DFT results

| compound | case | theory | remark | initial-state O 1s binding-energy shift (relative to its element's mean in the defect-free film) [eV] | initial-state O 1s binding-energy shift (relative to the same atom without the defect) [eV] |
|---|---|---|---|---|---|
| amorphous InGaZnO4 | O atom (bonded to 2 In and 2 Zn; 2.68 Å from the defect) at an O vacancy holding one H (charge -1; as H on metal; the missing O was bonded to 2 In, 1 Ga and 1 Zn; nearest metals In at 1.6 Å, In at 2.0 Å, Zn at 2.2 Å, Ga at 3.3 Å and Ga at 3.4 Å) | r2SCAN meta-GGA | not checked against measurements; a learned potential made the glass; metals trap two of the electrons, and in HSE06 such forms are almost never as stable as charge +1; without the cell's charged background, about 0.2 eV higher per unit of positive charge; with the core hole its sign may differ | -0.22 | 0.03 |